Computed values

We ran DFT-r2SCAN on Sc2ZrCu9 [R-3m] and found that its shortest Cu–Cu bond length is 2.44 Å, its minimum scandium–copper bond distance d$_{min}$ is 2.83 Å and its minimum zirconium–copper bond distance d$_{min}$ is 2.84 Å.
When hexagonal Fe(BF$_4$)$_3$ [P6$_3$/m] is calculated with r²SCAN+U+rVV10, the minimum boron–fluorine bond distance d$_{min}$ is 1.32 Å and the minimum iron–fluorine bond distance d$_{min}$ is 1.99 Å.
When orthorhombic Cs$_2$BeSe$_2$ [Cmmm] is calculated with r²SCAN+rVV10, the minimum beryllium–selenium bond distance d$_{min}$ is 1.97 Å and the minimum cesium–beryllium bond distance d$_{min}$ is 3.55 Å.
We ran r²SCAN+U on monoclinic Na$_3$Ni$_2$CoO$_6$ [C2/m] and found that its minimum cobalt–oxygen bond distance d$_{min}$ is 1.89 Å, its minimum nickel–oxygen bond distance d$_{min}$ is 2.00 Å and its minimum sodium–oxygen bond distance d$_{min}$ is 2.29 Å.
We ran DFT-r2SCAN on monoclinic ZrAgZn [C2/m] and found that its shortest Zn–Zn bond length is 2.49 Å, its minimum silver–zinc bond distance d$_{min}$ is 2.64 Å and its minimum zirconium–zinc bond distance d$_{min}$ is 2.84 Å.
When hexagonal Sc$_3$ZnC$_2$ [P6$_3$/mmc] is calculated with DFT-r2SCAN, the minimum scandium–carbon bond distance d$_{min}$ is 2.21 Å and the minimum scandium–zinc bond distance d$_{min}$ is 3.05 Å.
We ran DFT-r2SCAN on NpPu3S4 [Pm-3m] and found that its minimum neptunium–sulfur bond distance d$_{min}$ is 2.84 Å and its minimum plutonium–sulfur bond distance d$_{min}$ is 2.84 Å.
When trigonal La$_2$Au$_4$ZnBi [P$\bar{3}$m1] is calculated with DFT-r2SCAN, the minimum gold–zinc bond distance d$_{min}$ is 2.84 Å, the shortest Au–Au bond length is 2.96 Å, the minimum lanthanum–gold bond distance d$_{min}$ is 3.01 Å and the minimum gold–bismuth bond distance d$_{min}$ is 3.02 Å.
When monoclinic CsKAgSb [P2$_1$/m] is calculated with r²SCAN+rVV10, the minimum silver–antimony bond distance d$_{min}$ is 2.69 Å, the minimum potassium–antimony bond distance d$_{min}$ is 3.56 Å and the minimum cesium–silver bond distance d$_{min}$ is 3.75 Å.
When Sc4PtAl [F-43m] is calculated with DFT-r2SCAN, the minimum scandium–platinum bond distance d$_{min}$ is 2.66 Å, the shortest Al–Al bond length is 2.91 Å and the minimum scandium–aluminum bond distance d$_{min}$ is 3.04 Å.
We ran DFT-r2SCAN on tetragonal Be$_2$Cm$_2$GeO$_7$ [P$\bar{4}$2$_1$m] and found that its minimum beryllium–oxygen bond distance d$_{min}$ is 1.57 Å, its minimum germanium–oxygen bond distance d$_{min}$ is 1.75 Å and its d$_{NN}$(Cm–O) is 2.35 Å.
We ran DFT-r2SCAN on ErAsSe [Pnma] and found that its shortest As–As bond length is 2.56 Å and its minimum erbium–selenium bond distance d$_{min}$ is 2.86 Å.
We ran r²SCAN+U+rVV10 on MnHfCl6 [R-3] and found that its minimum hafnium–chlorine bond distance d$_{min}$ is 2.45 Å and its minimum manganese–chlorine bond distance d$_{min}$ is 2.54 Å.
We ran DFT-r2SCAN on ErCu2Si2 [I4/mmm] and found that its shortest Si–Si bond length is 2.33 Å, its minimum copper–silicon bond distance d$_{min}$ is 2.36 Å and its minimum erbium–silicon bond distance d$_{min}$ is 3.01 Å.
When orthorhombic Ra$_2$MgAs$_2$ [Ibam] is calculated with r²SCAN+rVV10, the minimum magnesium–arsenic bond distance d$_{min}$ is 2.69 Å and the minimum radium–arsenic bond distance d$_{min}$ is 3.44 Å.
We ran DFT-r2SCAN on tetragonal Cr$_4$Rh$_4$Ir$_5$ [I4/m] and found that its minimum chromium–iridium bond distance d$_{min}$ is 2.64 Å and its minimum rhodium–iridium bond distance d$_{min}$ is 2.67 Å.
When CsFeTiSe3 [P21/m] is calculated with r²SCAN+rVV10, the minimum iron–selenium bond distance d$_{min}$ is 2.40 Å, the minimum titanium–selenium bond distance d$_{min}$ is 2.53 Å and the minimum cesium–selenium bond distance d$_{min}$ is 3.51 Å.
We ran DFT-r2SCAN on Hf4In2BN [P-3m1] and found that its minimum hafnium–nitrogen bond distance d$_{min}$ is 2.26 Å, its minimum hafnium–boron bond distance d$_{min}$ is 2.31 Å and its minimum hafnium–indium bond distance d$_{min}$ is 3.10 Å.
We ran DFT-r2SCAN on triclinic Ag$_7$Zn$_3$Al$_2$ [P$\bar{1}$] and found that its minimum silver–zinc bond distance d$_{min}$ is 2.61 Å, its shortest Zn–Zn bond length is 2.64 Å, its minimum silver–aluminum bond distance d$_{min}$ is 2.66 Å and its shortest Ag–Ag bond length is 2.78 Å.
When Cs4V2O3(SO4)4 [P-1] is calculated with DFT-r2SCAN, the minimum sulfur–oxygen bond distance d$_{min}$ is 1.44 Å, the minimum vanadium–oxygen bond distance d$_{min}$ is 1.58 Å and the minimum cesium–oxygen bond distance d$_{min}$ is 3.06 Å.
We ran DFT-r2SCAN on Mo5NiIr4 [P4/mmm] and found that its minimum molybdenum–nickel bond distance d$_{min}$ is 2.65 Å, its shortest Ir–Ir bond length is 2.73 Å and its shortest Mo–Mo bond length is 2.73 Å.
We ran DFT-r2SCAN on cubic Hf$_2$TaN$_4$ [Fd$\bar{3}$m] and found that its minimum tantalum–nitrogen bond distance d$_{min}$ is 1.98 Å and its minimum hafnium–nitrogen bond distance d$_{min}$ is 2.21 Å.
When Zr2Ni4InAl [P-3m1] is calculated with DFT-r2SCAN, the minimum nickel–aluminum bond distance d$_{min}$ is 2.50 Å, the minimum nickel–indium bond distance d$_{min}$ is 2.53 Å and the minimum zirconium–nickel bond distance d$_{min}$ is 2.62 Å.
When tetragonal RbMg$_4$Tl$_5$ [P4/mmm] is calculated with DFT-r2SCAN, the minimum magnesium–thallium bond distance d$_{min}$ is 3.15 Å and the shortest Rb–Rb bond length is 3.73 Å.
When Sc5Ag2 [Ibam] is calculated with DFT-r2SCAN, the minimum scandium–silver bond distance d$_{min}$ is 2.70 Å.
We ran DFT-r2SCAN on tetragonal MgPt$_6$Sn [P4/mmm] and found that its minimum magnesium–platinum bond distance d$_{min}$ is 2.78 Å, its shortest Pt–Pt bond length is 2.78 Å and its minimum platinum–tin bond distance d$_{min}$ is 2.81 Å.
We ran DFT-r2SCAN on orthorhombic Ag$_2$InSn [Amm2] and found that its minimum silver–indium bond distance d$_{min}$ is 2.85 Å and its minimum silver–tin bond distance d$_{min}$ is 2.85 Å.
When tetragonal Rb$_2$Na$_4$Be$_2$O$_5$ [P4$_2$/mnm] is calculated with DFT-r2SCAN, the minimum beryllium–oxygen bond distance d$_{min}$ is 1.56 Å, the minimum sodium–oxygen bond distance d$_{min}$ is 2.23 Å and the minimum rubidium–oxygen bond distance d$_{min}$ is 2.72 Å.
We ran DFT-r2SCAN on monoclinic Ni$_2$Pt$_5$B$_4$ [C2/m] and found that its minimum nickel–boron bond distance d$_{min}$ is 2.05 Å and its minimum platinum–boron bond distance d$_{min}$ is 2.13 Å.
When orthorhombic K$_2$ZrTeS$_2$ [Cmcm] is calculated with r²SCAN+rVV10, the minimum zirconium–sulfur bond distance d$_{min}$ is 2.52 Å, the minimum zirconium–tellurium bond distance d$_{min}$ is 2.70 Å and the minimum potassium–sulfur bond distance d$_{min}$ is 3.23 Å.
We ran DFT-r2SCAN on GdPa2O6 [Immm] and found that its minimum protactinium–oxygen bond distance d$_{min}$ is 2.30 Å and its minimum gadolinium–oxygen bond distance d$_{min}$ is 2.39 Å.
We ran r²SCAN+rVV10 on cubic (N$_2$H$_6$)Cl$_2$ [Pa$\bar{3}$] and found that its minimum nitrogen–hydrogen bond distance d$_{min}$ is 1.05 Å and its minimum hydrogen–chlorine bond distance d$_{min}$ is 2.04 Å.